First-principles data

Q: What does DFT (r2SCAN) give for tetragonal EuMg$_2$Si$_2$ in I4/mmm?
A: The EFG tensor eigenvalue V$_{zz}$ for Eu is 4.31 ×10²¹ V/m², the η$_Q$(Eu) is 0.00, the Eu quadrupolar coupling constant C$_Q$ (absolute value) is 94.1 MHz, the highest-frequency Eu NQR line is 28.2 MHz, the EFG tensor eigenvalue V$_{zz}$ for Mg is -0.56 ×10²¹ V/m² and the η$_Q$(Mg) is 0.00.

Task: estimate the r2SCAN shifted to the HSE06 gap result for triclinic Ga$_2$S$_3$TeZn in P1.
Answer: n$_∞$ 2.50, high-frequency relative permittivity 6.27, n at 589 nm 2.67, long-wavelength refractive-index anisotropy 0.038, birefringence at a wavelength of 589 nm 0.049 and direct absorption onset at α = 1 μm⁻¹ 2.86 eV

Q: What does r2SCAN+rVV10 shifted to the HSE06 gap give for monoclinic K$_3$Sb$_2$ScSe$_6$ in C2/m?
A: The n$_∞$ is 2.97, the high-frequency relative permittivity is 8.84, the n at 589 nm is 3.91, the long-wavelength refractive-index anisotropy is 0.489, the birefringence at a wavelength of 589 nm is 1.332 and the direct absorption onset at α = 1 μm⁻¹ is 2.24 eV.

Task: estimate the DFT (r2SCAN) result for hexagonal NiScZn in P-62m.
Answer: enthalpy of formation -0.44 eV atom⁻¹

Task: estimate the DFT (r2SCAN) result for tetragonal Al$_3$LaZn in I4mm.
Answer: shortest Zn–Al bond length 2.48 Å and shortest La–Al bond length 3.28 Å

Q: What does hybrid DFT (HSE06) give for monoclinic HfIr$_2$Sb$_2$Ti in Pm?
A: The calculated band gap E$_g$ is 1.76 eV.

Task: estimate the DFT (r2SCAN) result for orthorhombic Au$_6$CrGa in Fmmm.
Answer: number of electrons in occupied 4p states per Ga atom 2.5 and centre of gravity of the occupied Ga 4p states with respect to the Fermi energy -4.30 eV

Q: What does r2SCAN+U give for monoclinic NiO$_8$P$_2$Ti in P2$_1$/m?
A: The m$_h$ at 3° to [100] is 4.8 mₑ and the m$_h$* (∥ b) is 8.3 mₑ.